DFT results

According to r2SCAN, substitutional Y in cubic diamond (carbon) (total spin moment of 1 μB in the 0 charge state and 0 μB in the -1 charge state) has a generalised configuration coordinate offset ΔQ between the 0 and -1 charge states of 2.83 amu^½ Å and a maximum atomic displacement between charge states 0 and -1 of 0.27 Å.

According to r2SCAN, Au on Si's site next to S on Si's site in diamond cubic Si in Fd-3m (net spin 2 μB at charge +1 and 1 μB at charge 0) (remark: the spin is unsure) has a generalised configuration coordinate offset ΔQ between the +1 and 0 charge states of 2.27 amu^½ Å and a maximum atomic displacement between charge states +1 and 0 of 0.12 Å.

According to DD-r²SCAN, the B-Cu pair (B_Si–Cu_i) in alpha-quartz silicon dioxide (spin state with total moment 1 μB for defect charge -1 and 0 μB for defect charge -2, metastable form of the defect at charge -1) (remark: it has rearranged away from the named sites; one charge is never the lowest (negative U)) has a generalised configuration coordinate offset ΔQ between the -1 and -2 charge states of 5.04 amu^½ Å and a maximum atomic displacement between charge states -1 and -2 of 0.39 Å.

At the DD-r²SCAN level, a Ti vacancy in tetragonal strontium titanium oxide in I4/mcm, tetragonal (spin state with total moment 0 μB for defect charge 0 and 1 μB for defect charge -1, metastable form of the defect at charge 0) (remark: a lower electronic state was found; one charge is never the lowest (negative U); one charge would lose its carrier to a band; depends on the cell's size; may include a distortion of the host itself) shows a generalised configuration coordinate offset ΔQ between the 0 and -1 charge states of 3.88 amu^½ Å and a maximum atomic displacement between charge states 0 and -1 of 0.52 Å.

According to HSE06, V_Si near the nitrided SiO2/4H-SiC interface on the polar faces (3.8 Å into the 4H-SiC from interface 2, the C face, (000-1), of 4H-SiC against nitrided SiO2, at a site bonded to 4 C) (remark: one site in one model; the defect moves or rebonds away from this site; its rebonding leaves an atom further out short of a bond; this method missed its lab check; includes rebonding) has a mass-weighted structural difference between the equilibrium geometries in charge states +1 and -1 of 9.8 amu^½ Å.

According to HSE06, interstitial hydrogen near the interface between amorphous Al2O3 and the underlying amorphous Si3N4 (2.3 Å from interface 2 in a-Si3N4, bonded to 1 N for q = +1 and to 1 Si for q = -1) (remark: one site in one model; this method missed its lab check; includes rebonding) has a mass-weighted structural difference between the equilibrium geometries in charge states +1 and -1 of 12.0 amu^½ Å.

According to HSE06, a Pb-on-Zn substitution in B4 zinc(II) oxide (total spin moment of 0 μB in the +2 charge state and 1 μB in the +1 charge state) has a generalised configuration coordinate offset ΔQ between the +2 and +1 charge states of 1.78 amu^½ Å and a maximum atomic displacement between charge states +2 and +1 of 0.18 Å.

According to HSE06, the Mg-vacancy pair (Mg_Ga–V_Ga) in β-gallia in C2/m, monoclinic (at Ga sites with 4 O neighbors (average 1.84 Å) and 4 O neighbors (average 1.84 Å), spin moment 1 μB in the +1 charge state and 2 μB in the 0 charge state, with the 0 charge state in a metastable structure) (remark: the same atoms are lower as another defect; one charge is never the lowest (negative U); the pair isn't bound at some charges) has a generalised configuration coordinate offset ΔQ between the +1 and 0 charge states of 3.77 amu^½ Å and a maximum atomic displacement between charge states +1 and 0 of 0.56 Å.

According to HSE06, the Sn-vacancy pair (Sn_Ga–V_Ga) in ZB gallium(III) arsenide (total spin moment of 2 μB in the 0 charge state and 1 μB in the -1 charge state) has a generalised configuration coordinate offset ΔQ between the 0 and -1 charge states of 3.26 amu^½ Å and a maximum atomic displacement between charge states 0 and -1 of 0.17 Å.

According to DD-r²SCAN, the Ti-vacancy pair (Ti_Hf–V_O) in m-hafnium dioxide (at the O site with 3 Hf neighbors (average distance 2.08 Å), spin moment 0 μB in the +2 charge state and 1 μB in the +1 charge state) has a generalised configuration coordinate offset ΔQ between the +2 and +1 charge states of 1.77 amu^½ Å and a maximum atomic displacement between charge states +2 and +1 of 0.12 Å.

According to HSE06, Y_Hf near the a-HfO2/a-InGaZn4O7 interface (a-HfO2 side, 0.7 Å from interface 1, site with 5 O nearest neighbors) (remark: one site in one model; involves a charge at which the stack's own anions bond to each other; this method missed its lab check; includes rebonding) has a mass-weighted structural difference between the equilibrium geometries in charge states +1 and -1 of 12.6 amu^½ Å.

According to r2SCAN, a Co-on-Si substitution in zinc-blende silicon carbide (spin state with total moment 1 μB for defect charge 0 and 2 μB for defect charge -1, metastable form of the defect at charge -1) has a generalised configuration coordinate offset ΔQ between the 0 and -1 charge states of 1.06 amu^½ Å and a maximum atomic displacement between charge states 0 and -1 of 0.08 Å.

At the DD-r²SCAN level, antisite S on the Zn sublattice in zinc-blende ZnS in F-43m, cubic (total spin moment of 1 μB in the +1 charge state and 0 μB in the 0 charge state) shows a generalised configuration coordinate offset ΔQ between the +1 and 0 charge states of 4.21 amu^½ Å and a maximum atomic displacement between charge states +1 and 0 of 0.58 Å.

At the DD-r²SCAN level, a Zr-on-Y substitution in cubic yttrium(III) oxide in Ia-3, cubic (Y site with O coordination number 6 and average bond distance 2.28 Å, supercell moment 1 μB for charge 0, 0 μB for charge -1, metastable atomic arrangement for charge -1) shows a generalised configuration coordinate offset ΔQ between the 0 and -1 charge states of 3.10 amu^½ Å and a maximum atomic displacement between charge states 0 and -1 of 0.16 Å.

At the HISS level, the Mg-vacancy pair (Mg_Ga–V_Ga) in hexagonal gallium(III) nitride (total spin moment of 3 μB in the -1 charge state and 2 μB in the -2 charge state) (remark: the spin is unsure; the pair isn't bound at some charges) shows a generalised configuration coordinate offset ΔQ between the -1 and -2 charge states of 1.82 amu^½ Å and a maximum atomic displacement between charge states -1 and -2 of 0.12 Å.

According to HISS, a Mo-on-Ge substitution in tetragonal germanium oxide (total spin moment of 0 μB in the +2 charge state and 1 μB in the +1 charge state) has a generalised configuration coordinate offset ΔQ between the +2 and +1 charge states of 2.45 amu^½ Å and a maximum atomic displacement between charge states +2 and +1 of 0.12 Å.

According to HSE06, the Hf_Si defect near the orthorhombic Hf0.5Zr0.5O2(100)/amorphous SiO2 interface (a-SiO2 side, 1.2 Å from interface 2, site with 4 O nearest neighbors) (remark: one site in one model; a metastable level; its rebonding leaves an atom further out short of a bond; involves a charge at which the stack's own anions bond to each other; this method missed its lab check; includes rebonding) has a mass-weighted structural difference between the equilibrium geometries in charge states +2 and +1 of 9.6 amu^½ Å.

At the DD-r²SCAN level, Ta on Hf's site in HfZrO4 in Pc (net spin 1 μB at charge -2 and 0 μB at charge -3) (remark: one charge is never the lowest (negative U)) shows a generalised configuration coordinate offset ΔQ between the -2 and -3 charge states of 8.31 amu^½ Å and a maximum atomic displacement between charge states -2 and -3 of 0.51 Å.

At the HSE06 level, the O interstitial near the interfaces of a HfO2/SiO2/Si(110) gate stack (4.1 Å into the amorphous HfO2 from interface 3, the second interface of SiO2 with HfO2, bonded to 2 Hf + 1 O at charge 0, bonded to 3 Hf at charge -2) (remark: one site in one model; one charge is only metastable; the defect moves or rebonds away from this site; its depth differs with its charge; this method missed its lab check; includes rebonding) shows a mass-weighted structural difference between the equilibrium geometries in charge states 0 and -2 of 18.5 amu^½ Å.

According to HISS, a C-on-O substitution in hexagonal lanthanum(III) oxide (spin state with total moment 1 μB for defect charge +1 and 2 μB for defect charge 0, metastable form of the defect at charge +1) (remark: one charge is never the lowest (negative U); a lower electronic state was found) has a generalised configuration coordinate offset ΔQ between the +1 and 0 charge states of 2.67 amu^½ Å and a maximum atomic displacement between charge states +1 and 0 of 0.11 Å.

According to HSE06, interstitial H near the Al2O3/Si(001) interface (0.8 Å into the Si from interface 1, the upper (001) face of Si against Al2O3, bonded to 1 O at charge +1, bonded to 1 Si at charge -1) (remark: one site in one model; a metastable level; its rebonding leaves an atom further out short of a bond; this method missed its lab check; includes rebonding) has a mass-weighted structural difference between the equilibrium geometries in charge states 0 and -1 of 7.0 amu^½ Å.

According to HISS, N on O's site next to a vacancy of Zn in InGaZnO4 in P2/m (with its cations ordered, on the O site with 3 In + 1 Zn neighbours at a mean 2.12 Å, and after taking an electron on the O site with 2 Ga + 2 Zn neighbours at a mean 1.99 Å, net spin 0 μB at charge +3 and 1 μB at charge +2) (remark: it has rearranged away from the named sites; the same atoms are lower as another defect; an unsure charge correction) has a generalised configuration coordinate offset ΔQ between the +3 and +2 charge states of 4.94 amu^½ Å and a maximum atomic displacement between charge states +3 and +2 of 0.37 Å.

According to HSE06, nitrogen vacancy near the interface of silicon (111) with Si3N4 (a-Si3N4 side, 5.4 Å from interface 1, site with 3 Si nearest neighbors) (remark: one site in one model; one charge is only metastable; this method missed its lab check; includes rebonding) has a mass-weighted structural difference between the equilibrium geometries in charge states +1 and 0 of 11.3 amu^½ Å.

According to DD-r²SCAN, a Sb-on-B substitution in cubic boron arsenide (total spin moment of 0 μB in the +2 charge state and 1 μB in the +1 charge state) has a generalised configuration coordinate offset ΔQ between the +2 and +1 charge states of 0.81 amu^½ Å and a maximum atomic displacement between charge states +2 and +1 of 0.05 Å.

At the HSE06+D3(BJ) level, Mo at the Al site near the interface of a-Al2O3 on ML MoS2 (a-Al2O3 side, 2.0 Å from interface 1, site with 4 O nearest neighbors) (remark: one site in one model; the glass itself may hold the carrier; includes a wider rearrangement of the stack; the defect moves or rebonds away from this site; not converged with the cell's size; an unsure charge correction; this method missed its lab check; includes rebonding) shows a mass-weighted structural difference between the equilibrium geometries in charge states +3 and +2 of 15.6 amu^½ Å.

At the r2SCAN level, a Hg-on-Al substitution in sapphire (aluminium oxide) (total spin moment of 1 μB in the +2 charge state and 2 μB in the +1 charge state) (remark: one charge would lose its carrier to a band) shows a generalised configuration coordinate offset ΔQ between the +2 and +1 charge states of 1.40 amu^½ Å and a maximum atomic displacement between charge states +2 and +1 of 0.08 Å.

At the HSE06 level, interstitial H near the SiO2/Si(111) interface (0.8 Å into Si from interface 1, 2 Si bonds at q = +1, 1 Si bonds at q = -1) (remark: one site in one model; its depth differs with its charge; this method missed its lab check; includes rebonding) shows a mass-weighted structural difference between the equilibrium geometries in charge states +1 and -1 of 5.6 amu^½ Å.

According to HSE06, H_i near the interface between amorphous SiO2 and β-Ga2O3(010) (3.4 Å from interface 1 in a-SiO2, bonded to 1 O for q = +1 and to 1 Si for q = -1) (remark: one site in one model; one charge is only metastable; its depth differs with its charge; this method missed its lab check; includes rebonding) has a mass-weighted structural difference between the equilibrium geometries in charge states +1 and 0 of 4.4 amu^½ Å.

According to HSE06, a single oxygen vacancy near the interface between (100)-oriented orthorhombic HfO2 and the amorphous Al2O3 beneath it (a-Al2O3 side, 4.2 Å from interface 1, site with 3 Al nearest neighbors) (remark: one site in one model; not converged with the cell's size; a lower structure may be missing; this method missed its lab check; includes rebonding) has a mass-weighted structural difference between the equilibrium geometries in charge states +2 and 0 of 12.6 amu^½ Å.

According to HSE06, interstitial O near the a-SiO2/a-InGaZnO4 interface (model 2) (6.3 Å into the amorphous InGaZnO4 from interface 2, bonded to 1 Ga + 1 In + 1 Zn at charge +2, bonded to 1 Ga + 1 In + 1 Zn at charge -2) (remark: one site in one model; the glass itself may hold the carrier; the defect moves or rebonds away from this site; not converged with the cell's size; its depth differs with its charge; this method missed its lab check; includes rebonding) has a mass-weighted structural difference between the equilibrium geometries in charge states 0 and -2 of 22.6 amu^½ Å.

At the HISS level, a Cl-on-P substitution in zinc-blende gallium(III) phosphide (total spin moment of 0 μB in the +2 charge state and 1 μB in the +1 charge state) (remark: one charge is never the lowest (negative U)) shows a generalised configuration coordinate offset ΔQ between the +2 and +1 charge states of 0.69 amu^½ Å and a maximum atomic displacement between charge states +2 and +1 of 0.04 Å.

At the HSE06 level, an Al-on-Sc substitution in cubic scandium(III) oxide in Ia-3, cubic (Sc site with O coordination number 6 and average bond distance 2.12 Å, supercell moment 1 μB for charge +1, 0 μB for charge 0, metastable atomic arrangement for charge 0) shows a generalised configuration coordinate offset ΔQ between the +1 and 0 charge states of 2.76 amu^½ Å and a maximum atomic displacement between charge states +1 and 0 of 0.40 Å.